Simulation summary

At the r2SCAN+rVV10 level, Rb₂AuRhCl₆ [Fm3̄m] shows a crystallographic density Dx of 4.59 g/cm^3, an energy above the convex hull of competing phases of 79 meV/atom and a cohesive energy of the solid of 3.23 eV/atom.

According to r2SCAN, LaScSb₂ [R3̄m] has a crystallographic density Dx of 5.89 g/cm^3, an energy above the convex hull of competing phases of 31 meV/atom, a cohesive energy of the solid of 4.56 eV/atom and an electronic density of states at the Fermi level N(EF) of 0.127 per eV per atom.

At the r2SCAN+U level, Li₂NiMnO₄ [P1] shows a crystallographic density Dx of 4.69 g/cm^3.

According to PBE, ε-iron oxyhydroxide has a crystallographic density Dx of 4.37 g/cm^3, an energy above the convex hull of competing phases of 45 meV/atom and a cohesive energy of the solid of 4.51 eV/atom. Measurements on FeO(OH) (goethite, Pnma) find a density of 4.37 g/cm³ (from specific gravity).

According to r2SCAN, MnCoGa₂ [P3̄m1] has a crystallographic density Dx of 7.45 g/cm^3, a cohesive energy of the solid of 3.62 eV/atom and an electronic density of states at the Fermi level N(EF) of 0.297 per eV per atom.

According to r2SCAN, LuPb₃ [Pmma] has a crystallographic density Dx of 11.39 g/cm^3, an energy above the convex hull of competing phases of 51 meV/atom, a cohesive energy of the solid of 3.41 eV/atom and an electronic density of states at the Fermi level N(EF) of 0.43 per eV per atom.

At the r2SCAN level, SrReO₃ [Imma] shows a crystallographic density Dx of 8.55 g/cm^3 and a cohesive energy of the solid of 5.88 eV/atom.

At the r2SCAN+rVV10 level, Li₅NS [P4/mmm] shows a crystallographic density Dx of 1.80 g/cm^3, an energy above the convex hull of competing phases of 17 meV/atom and a cohesive energy of the solid of 3.18 eV/atom.

At the r2SCAN+rVV10 level, CsCuP₂S₆ [C2] shows a crystallographic density Dx of 3.10 g/cm^3, an energy above the convex hull of competing phases of 46 meV/atom and a cohesive energy of the solid of 3.59 eV/atom.

At the r2SCAN level, K₂TiSiO₅ [Cmc2₁] shows a crystallographic density Dx of 2.44 g/cm^3, an energy above the convex hull of competing phases of 34 meV/atom and a cohesive energy of the solid of 5.61 eV/atom.

According to r2SCAN+rVV10, Sr2ZnO2Br2 [I4/mmm] has a crystallographic density Dx of 5.25 g/cm^3, an energy above the convex hull of competing phases of 5 meV/atom and a cohesive energy of the solid of 4.45 eV/atom.

At the PBE level, PbGeTeS [R3m] shows a crystallographic density Dx of 6.48 g/cm^3, an energy above the convex hull of competing phases of 58 meV/atom and a cohesive energy of the solid of 3.32 eV/atom.